With RPBE, we obtain for gallium diffusion along the Σ5 (310)[001] symmetric tilt grain boundary in fcc copper (remark: the same calculation in r2SCAN missed its lab check) an activation energy including any defect formation (along [001]) of 0.68 eV, an activation energy including any defect formation (along [1-30]) of 0.88 eV, an activation energy in the easiest direction minus the bulk's of -0.94 eV and an activation energy in the easiest direction minus the bulk's, plus the segregation energy of -1.11 eV.
Calculations on the dissociation of adsorbed SiH3CH3 into adsorbed SiH2CH3 and adsorbed H on the Si-terminated (111) surface of CoSi2 precovered with 3.4 ethylcyclopentadienyl (EtCp) per nm² (1.49 nm² cell) with harmonic transition-state theory on optB88-vdW//rev-vdW-DF2 (remark: the same calculation in rev-vdW-DF2 missed its lab check on clean surfaces' barriers; the layer has a lower arrangement that the search missed; the barrier may be too high, as the path starts above the reactants' lowest state) yield a log10 of the forward rate constant in s⁻¹ (200 °C) of -3.1, a log10 of the forward rate constant in s⁻¹ (300 °C) of -0.6, a log10 of the forward rate constant in s⁻¹ (400 °C) of 1.1 and a log10 of the reaction probability per collision from the gas (300 °C, if the layer doesn't block it) of -12.0.